At the WC level, CGeSi (space group Imma) shows a DOS within ~0.2 eV of E_F of 0.151 states/eV per atom.

According to optB88-vdW, ordered Cd0.5Zn0.5O (space group P4/mmm) (at 1 GPa) has a DOS within ~0.2 eV of E_F of 0.080 states/eV per atom.

At the optB86b-vdW level, ordered ScGa0.5Al0.5 (space group Cmmm) (+2.4% biaxial strain in the (100) plane) shows a DOS within ~0.2 eV of E_F of 0.698 states/eV per atom and an average Fermi velocity of 3.015 10⁵ m/s.

At the PBEsol level, HfZrVN3 (space group I4mm) shows a DOS within ~0.2 eV of E_F of 0.509 states/eV per atom, a spin polarization near the Fermi level of 28.03 %, a polarization-averaged intraband plasma energy of 5.890 eV, a Drude ħω_p (ab-plane component) of 6.947 eV, a free-carrier plasma energy in the c direction of 2.745 eV and a direction-averaged ρλ of 8.549 10⁻¹⁶ Ω m².

At the SCAN level, Ag5InSn2 (space group Pmm2) (at 1 GPa) shows a DOS within ~0.2 eV of E_F of 0.247 states/eV per atom.

At the PBEsol level, GdYSi4 (space group I-4m2) (+2.25% shear strain between [001] and [100]) shows a DOS within ~0.2 eV of E_F of 0.472 states/eV per atom, a spin polarization near the Fermi level of -13.40 %, a largest atomic spin magnetic moment of 6.723 Bohr magnetons, an E(ε) − E(0) of 0.820 meV atom⁻¹ and a shear stress of 0.635 GPa.

At the PBEsol+SOC level, GeSiCSn (space group P3m1) shows a DOS within ~0.2 eV of E_F of 0.075 states/eV per atom.

According to revPBE+D3(BJ), a sheet of Ge has a DOS within ~0.2 eV of E_F of 0.177 states/eV per atom.